DFT results

IrRhAl2 (#225) | PBEsol+SOC | density of states N(E) averaged over approximately EF ± 0.2 eV 0.338 states/eV per atom
CoPt3O6 (#65) | r²SCAN+rVV10 (remark: not the ground state) | largest single-site spin moment (m_max) 2.663 μ_B
PbSnSeS (Pmm2), +2% biaxial strain in the (100) plane | AM05 | energy difference ΔE with respect to the unstrained lattice 5.482 meV atom⁻¹ | mean in-plane normal stress in the tension-positive convention 1.632 GPa
Ba2SrCaC4O12 (#6) | B1WC | calculated Eg 6.3 eV
beryllium monosulfide (BeS) (#136) | SCAN | formation energy -1.2 eV per atom; vs experiment: BeS (F-43m): formation enthalpy -56.1 kcal/mol (298 K)
GdMnFeSi2 (#119) | r²SCAN (remark: doubtful) | net spin moment 1.9 μB per atom
Sr4S3Se (#221) | DFT-LDA | min. optical phonon freq. at Γ (imag. as negative) 76.13 1/cm
Cs3TaS2Po2 (#42) | HSE | volume per atom 47 Å³/atom
HfAg2In (#216) | DFT-LDA | volume per atom 18 Å³/atom
AgYTe2 (R3m) | MS0 | hole eff. mass (directional harmonic avg.) 0.304 m₀
LaCa4Mg (#123) | DFT-LDA (remark: doubtful) | density of states N(E) averaged over approximately EF ± 0.2 eV 1.549 states/eV per atom
KNaZn3O4 (Cm) | r²SCAN | formation energy -1.6 eV per atom
Pb2AlTaO6 (R-3) | HSE | formation energy -2.2 eV per atom
LiAl2BiO6 (#146) | GGA-PBEsol (remark: doubtful) | hole eff. mass (directional harmonic avg.) 1.861 m₀
chromium diboride (CrB2) (#166) | HSE12s+SOC | calculated Eg 0.0 eV; vs experiment: CrB2 (P6/mmm): band gap 0 eV (a metal, no gap)
VN2S6 (R3), +2.25% biaxial strain in the (0001) plane, other dimensions held | vdW-DF-cx | density of states N(E) averaged over approximately EF ± 0.2 eV 0.388 states/eV per atom
Ga2BNP2 (Cm) | HSE (remark: doubtful: it includes the strain energy of another functional's geometry) | formation energy -0.4 eV per atom
L12 Ni3Fe | PBEsol+SOC | density of states N(E) averaged over approximately EF ± 0.2 eV 0.791 states/eV per atom | largest single-site spin moment (m_max) 2.855 μ_B | maximum on-site orbital magnetic moment (absolute value) 0.056 μ_B; vs experiment: ordered moment 2.97 μB (Cu3Au type (L1_2), for Fe, 298 K, neutron diffraction and magnetization)
CaF2-type nickel disilicide, under uniaxial strain of +3% in the [110] direction | r²SCAN | room-temperature resistivity 12 μΩ cm; vs experiment: unstrained NiSi2 (Fm-3m): resistivity 50 μΩ cm (approximate value, silicide formed at 750 C)
W3NbC2N2 (#25) | r²SCAN | volume per atom 10 Å³/atom
Ga4BAs5 (#119) | HSE | calculated Eg 1.2 eV
diindium selenide (In2Se) (#164), cell parameters taken from In2Te | r²SCAN (remark: without LO-TO splitting) | highest Γ-point phonon frequency 93 1/cm
HgAl2Se2Te2 (#5) | PET-OMat-S (machine-learned potential) | GH 16.97 GPa | isotropic Young's modulus in the Voigt–Reuss–Hill (VRH) scheme 42.47 GPa | VRH Poisson's ratio 0.251 | longitudinal wave velocity of the polycrystalline aggregate 3.132 km/s | transverse elastic wave velocity in the polycrystal 1.805 km/s | Debye temperature from elastic constants 191.2 K
PbCdTe2 (#156) | rVV10 | formation energy -0.3 eV per atom